HISS run on silicon (Si), Se_{Si}-Au_{Si} complex, total magnetic moment 1 μB for q = 0 and 0 μB for q = -1 (remark: such values missed their lab check) finished: free-to-bound emission linewidth at 0 K (hole capture in charge state -1) = 0.12 eV
r2SCAN + one-dimensional multiphonon theory with HSE06 coupling run on aluminum nitride (AlN), V_{Al}-Si_{Al} complex, total magnetic moment 2 μB for q = 0 and 1 μB for q = -1 (remark: from an extrapolated curve; other routes probably dominate; such values missed their lab check badly, and real capture can be far faster) finished: direct MPE hole capture cross section at 300 K (initial charge -1) = 1.1e-17 cm²